1. SmPd2Al3 (P6/mmm): B3LYP formation enthalpy -1.00 eV/atom